Within HSE06, Al₂SiO₅/GaN(0001) interface with a nearby nitrogen vacancy (1.5 Å into the GaN from interface 1, the Ga face, (0001), of GaN against Al2SiO5, at a site bonded to 4 Ga) (remark: one site in one model; a charge may be bound only by the small cell; this method missed its lab check) is found to have an a_iso (69Ga, atom with the most spin, q = -2) of 1932.7 MHz.

Within HSE06, HfO₂/GaN(0001) interface with a nearby nitrogen vacancy (3.5 Å into the GaN from interface 2, the N face, (000-1), of GaN against HfO2, at a site bonded to 4 Ga) (remark: one site in one model; this method missed its lab check) is found to have an a_iso (69Ga, atom with the most spin, q = +2) of 178.3 MHz.

an N vacancy near the interface of a SiO₂ layer on the polar faces of Al₀.₂₅Ga₀.₇₅N (5.8 Å into the Al0.25Ga0.75N from interface 2, the N face, (000-1), of Al0.25Ga0.75N against SiO2, at a site bonded to 2 Al + 2 Ga) was studied in HSE06 (remark: one site in one model; this method missed its lab check), where its a_iso (69Ga, atom with the most spin, q = +2) equals 179.4 MHz.

an N vacancy near the interface of Si3N4 on GaN(1-100) (6.3 Å into the GaN from interface 2, at a site bonded to 4 Ga) was studied in HSE06 (remark: one site in one model; this method missed its lab check), where its a_iso (69Ga, atom with the most spin, q = 0) equals 859.3 MHz.